trigonal LaYS₃ in No. 156
functional: PBEsol
direction-averaged hole mass m_h (harmonic mean): 0.405 m_0
G_Hill: 18.56 GPa
Hill-averaged Young's modulus: 50.92 GPa
elastic modulus C11: 103.1 GPa
elastic modulus C12: 70.19 GPa

tetragonal InAlP₂ in No. 115, +1.6% biaxial strain parallel to (001), zero out-of-plane strain
functional: PET-MAD-S 1.6 (machine-learned potential)
remark: without LO-TO splitting
highest-frequency Γ mode without LO–TO splitting: 387 cm^-1

hexagonal Laves phase TiFe₂
functional: WC
magnetic moment: 0.3 μ_B/atom

orthorhombic Ni₂ZnGa in No. 25, uniaxial [001] strain of -0.75%
functional: PBE
unit-cell edge length a: 2.810 angstrom
b: 6.070 angstrom
lattice constant c: 8.636 angstrom
density ρ: 8.538 g cm⁻³
average nearest-neighbor distance: 2.500 angstrom
distance from gallium to the closest atom in its first coordination shell: 2.476 angstrom

orthorhombic Mo₂AlCu in No. 25, pressure: 8 GPa
functional: RPBE
computed bandgap: 0.0 eV

In4Sb3P in P-43m
functional: MACE-MPA-0 (machine-learned potential)
G_Hill: 17.89 GPa
Hill-averaged Young's modulus: 47.28 GPa
elastic modulus C11: 57.99 GPa
elastic modulus C12: 37.27 GPa
elastic modulus C44: 25.79 GPa
Hill-averaged Poisson ratio: 0.322

Mg8S7Se in P3m1, +1% uniaxial strain along [1-100]
functional: HSE06@PBE
computed bandgap: 3.5 eV

hexagonal Bi₂InGaO₆ in No. 187, at the lattice parameters of Lu₂InGaO₆
functional: HSE06@PBE
computed bandgap: 2.2 eV